{"formula": "triclinic C18H12Br4", "sg": "P-1, triclinic", "case": "biaxially strained by +1.2% in the (001) plane", "xc": "rVV10", "strain energy per atom [meV/atom]": 0.212, "average of the two in-plane principal stresses (tension taken as positive) [GPa]": 0.209}
{"formula": "monoclinic C8H7SbTe2", "sg": "P21, monoclinic", "case": "biaxially strained by -0.5% in the (001) plane", "xc": "r2SCAN+D3(BJ)", "strain energy per atom [meV/atom]": 0.112, "average of the two in-plane principal stresses (tension taken as positive) [GPa]": -0.235}
{"formula": "Ga3Al2As5", "sg": "I-4m2", "case": "+2% biaxial strain in the (001) plane, other dimensions held", "xc": "PET-MAD-S 1.6 (machine-learned potential)", "strain energy per atom [meV/atom]": 8.191, "average of the two in-plane principal stresses (tension taken as positive) [GPa]": 2.766}
{"formula": "monoclinic C14H8Se2", "sg": "P21/c, monoclinic", "case": "biaxially strained by +2% in the (100) plane, cell otherwise fixed", "xc": "rVV10", "strain energy per atom [meV/atom]": 0.748, "average of the two in-plane principal stresses (tension taken as positive) [GPa]": 0.478}
{"formula": "Ag4Cu3Al", "sg": "I4/mmm", "case": "+3.6% uniaxial strain along [001], other dimensions held", "xc": "SevenNet-0 (machine-learned potential)", "strain energy per atom [meV/atom]": 6.922, "axial stress under uniaxial loading (tensile positive) [GPa]": 3.932}
{"formula": "hexagonal ScAuAl", "sg": "P-62c, hexagonal", "case": "biaxially strained by -0.8% in the (10-10) plane", "xc": "PET-OMat-S (machine-learned potential)", "strain energy per atom [meV/atom]": 1.119, "average of the two in-plane principal stresses (tension taken as positive) [GPa]": -1.253}
{"formula": "monoclinic Sn3PbO8", "sg": "Pm, monoclinic", "case": "biaxially strained by +2% in the (001) plane", "xc": "DFT (PBEsol)", "strain energy per atom [meV/atom]": 5.603, "average of the two in-plane principal stresses (tension taken as positive) [GPa]": 3.763}
{"formula": "Pd2As", "sg": "Cmc21", "case": "-3.6% biaxial strain in the (001) plane, other dimensions held", "xc": "PET-MAD-S 1.6 (machine-learned potential)", "strain energy per atom [meV/atom]": 40.22, "average of the two in-plane principal stresses (tension taken as positive) [GPa]": -12.78}
{"formula": "TiRh7", "sg": "Fm-3m", "case": "+1% biaxial strain in the (110) plane", "xc": "GFN1-xTB (tight binding)", "strain energy per atom [meV/atom]": 3.604, "average of the two in-plane principal stresses (tension taken as positive) [GPa]": 3.551}
{"formula": "tetragonal VMn2Si", "sg": "P4/mmm, tetragonal", "case": "biaxially strained by +1.5% in the (001) plane", "xc": "CHGNet 0.3.0 (machine-learned potential)", "remark": "doubtful: it relaxed to a cell whose proportions differ from the given one's by over 8%", "strain energy per atom [meV/atom]": 1.273, "average of the two in-plane principal stresses (tension taken as positive) [GPa]": 1.226}
{"formula": "orthorhombic InAl3PAs3", "sg": "Pmm2, orthorhombic", "case": "uniaxial [001] strain of -2.4%, laterally clamped", "xc": "GFN1-xTB (tight binding)", "strain energy per atom [meV/atom]": 3.042, "axial stress under uniaxial loading (tensile positive) [GPa]": -1.719}
{"formula": "rhombohedral carbon", "sg": "R-3m, rhombohedral", "case": "sheared by +1.2% between the [1-100] and [11-20] axes", "xc": "r2SCAN+rVV10", "remark": "doubtful: the cell may not be fully relaxed", "strain energy per atom [meV/atom]": 1.820, "shear stress component [GPa]": 5.450}
{"formula": "hexagonal Mg12Zn2In3Ga", "sg": "P-6, hexagonal", "case": "biaxially strained by +1% in the (10-10) plane", "xc": "PET-OMat-S (machine-learned potential)", "strain energy per atom [meV/atom]": 0.999, "average of the two in-plane principal stresses (tension taken as positive) [GPa]": 0.747}
{"formula": "orthorhombic In6TaVO8", "sg": "Pmm2, orthorhombic", "case": "biaxially strained by +0.8% in the (001) plane", "xc": "DFT (PBEsol)", "strain energy per atom [meV/atom]": 0.362, "average of the two in-plane principal stresses (tension taken as positive) [GPa]": 0.437}
{"formula": "triclinic C24H18N6", "sg": "P-1, triclinic", "case": "biaxially strained by +2.4% in the (010) plane", "xc": "rVV10", "strain energy per atom [meV/atom]": 0.558, "average of the two in-plane principal stresses (tension taken as positive) [GPa]": 0.352}
{"formula": "Sn5SiGe6", "sg": "P3m1", "case": "-3% biaxial strain in the (0001) plane, other dimensions held", "xc": "GFN1-xTB (tight binding)", "strain energy per atom [meV/atom]": 24.02, "average of the two in-plane principal stresses (tension taken as positive) [GPa]": -4.931}
{"formula": "Mg2In4AlZnSn4", "sg": "I222", "case": "-1% biaxial strain in the (010) plane", "xc": "r2SCAN meta-GGA", "remark": "doubtful", "strain energy per atom [meV/atom]": 1.542}
{"formula": "Ba4SiGe3", "sg": "Cm", "case": "+0.8% uniaxial strain along [010]", "xc": "MACE-MPA-0 (machine-learned potential)", "strain energy per atom [meV/atom]": 0.286, "axial stress under uniaxial loading (tensile positive) [GPa]": 0.342}
{"formula": "wakefieldite (yttrium vanadate)", "case": "biaxially strained by +2% in the (100) plane, cell otherwise fixed", "xc": "PET-OMat-S (machine-learned potential)", "strain energy per atom [meV/atom]": 10.63, "average of the two in-plane principal stresses (tension taken as positive) [GPa]": 5.871}
{"formula": "trigonal Ti2ZrSe5Te", "sg": "P3m1, trigonal", "case": "biaxially strained by +3% in the (0001) plane", "xc": "rev-vdW-DF2", "strain energy per atom [meV/atom]": 13.23, "average of the two in-plane principal stresses (tension taken as positive) [GPa]": 3.059}
{"formula": "hexagonal VCo3", "sg": "P63/mmc, hexagonal", "case": "biaxially strained by -3% in the (10-10) plane, cell otherwise fixed", "xc": "MEAM (force field)", "strain energy per atom [meV/atom]": 28.47, "average of the two in-plane principal stresses (tension taken as positive) [GPa]": -14.58}
{"formula": "trigonal CoPtNi", "sg": "P3m1, trigonal", "case": "biaxially strained by +3% in the (11-20) plane, cell otherwise fixed", "xc": "EAM (force field)", "strain energy per atom [meV/atom]": 26.50, "average of the two in-plane principal stresses (tension taken as positive) [GPa]": 10.90}
{"formula": "TiIr", "sg": "P4/mmm", "case": "-2.4% uniaxial strain along [001]", "xc": "DFT (PBEsol)", "remark": "doubtful", "strain energy per atom [meV/atom]": 6.801}
{"formula": "TaNb2MoC4", "sg": "Cm", "case": "+5.4% shear strain between [100] and [010]", "xc": "PET-OMat-S (machine-learned potential)", "strain energy per atom [meV/atom]": 21.66, "shear stress component [GPa]": 11.30}